[r2SCAN] CsZnP (cesium zinc phosphide) (space group P63/mmc): effective mass of electrons = 0.37 m_0
[PBEsol] ε-iron, -1.5% biaxial strain in the (11-20) plane: calculated band gap Eg = 0.00 eV; vs expt.: unstrained Fe (phase not stated): band gap 0 eV (a metal, no gap)
[LDA] Ru-Ir compound RuIr3 (space group Pmmm): N(E) within ~0.2 eV of EF = 0.911 states/eV per atom
[HSE06] Zr-V-Pb compound ZrVPb (space group I4/mmm): average volume per atom = 20.0 Å^3/atom
[PBEsol] GeSiO4 (space group Cmmm), -1% biaxial strain in the (001) plane: average volume per atom = 8.5 Å^3/atom
[r2SCAN] ZrNbSn2Sb2 (zirconium niobium tin antimonide) (space group P4mm) (remark: without LO-TO splitting): highest phonon wavenumber at q = 0 (without LO–TO splitting) = 218 cm⁻¹
[HISS] Ge7Si5C2 (space group R3m): N(E) within ~0.4 eV of EF = 0.028 states/eV per atom
[HSE06] Zn2Cd2SeTe3 (space group Amm2): enthalpy of formation = -0.63 eV per atom
[HSE06] titanium(IV) nitride (space group R-3m): enthalpy of formation = -1.39 eV per atom
[LDA] CuIn4AlTe8 (copper indium aluminum telluride) (space group P-42m): average volume per atom = 31.5 Å^3/atom
[r2SCAN] GaGe5 (space group P-6m2): average volume per atom = 18.6 Å^3/atom
[vdW-DF-cx] Co2GeS4 (space group I-42m) (remark: doubtful: it includes the strain energy of another functional's geometry): enthalpy of formation = -0.32 eV per atom